Computed values

Task: estimate the r2SCAN+rVV10 result for Br6PaSr in C2/c.
Answer: magnetization M 0.12 μ_B/atom

Q: What does r2SCAN+rVV10 give for C14H14ClN3O2 in P2_1?
A: The energy separation between the two highest valence bands is 0.01 eV.

Q: What does r2SCAN+rVV10 give for RbTlBeCl4 in P21/m?
A: The conduction-band effective mass is 2.30 m_e.

Task: estimate the r2SCAN meta-GGA result for ClHYb in P4/nmm.
Answer: r2SCAN gap without SOC 0.55 eV